First-principles data

crystal & space group & system & experiment & theory & remark & result \\
\hline
TeBr3 & Cm & at 0.5 GPa & - & HSE06+D3 & without LO-TO splitting & highest zone-center phonon frequency 238 cm⁻¹ \\
stannite Cu$_{2}$CdSnS$_{4}$ & - & - & a = 5.586 Å (tetragonal), density 4.75 g/cm³ (tetragonal, experimental) & r2SCAN meta-GGA & - & lattice constant a 5.582 Å; lattice constant c 10.88 Å; density 4.765 g/cm³; mean distance to the nearest neighbour 2.356 Å; shortest distance from Cd to its first shell of neighbours 2.544 Å; longest distance from Cd to its first shell of neighbours 2.544 Å \\